Computed values

We ran a collision-limit estimate on r2SCAN-D4//PBE0-D3(BJ) on the gas-phase reaction GeF → Ge + F (remark: not checked against measurements) and found that its log10 k_∞ (s⁻¹), upper bound, 200 °C is -41.7, its log10 k_∞ (s⁻¹), upper bound, 300 °C is -31.8 and its log10 k_∞ (s⁻¹), upper bound, 400 °C is -24.8. We ran a collision-limit estimate on ωB97M-V//PBE0-D3(BJ) on the gas-phase reaction Mo(MeCp)(CO)2(NO) → Mo(MeCp)(CO)2 + NO (remark: not checked against measurements; unsure, as CCSD(T) disagrees; a ground state's spin is unsure) and found that its log10 k_∞ (s⁻¹), upper bound, 200 °C is -14.4, its log10 k_∞ (s⁻¹), upper bound, 300 °C is -8.5 and its log10 k_∞ (s⁻¹), upper bound, 400 °C is -4.4.